Simulation summary

CaYCu2Ge2 [P-3m1], (11-20) surface, 4.2 Å film by r²SCAN => density of states within about 0.2 eV of the Fermi energy 0.530 states/eV per atom
tetragonal RhNi3Al4 [P4/mmm], (110) facet, 6.1 Å thick film by HSE06 => density of states within about 0.2 eV of the Fermi energy 0.365 states/eV per atom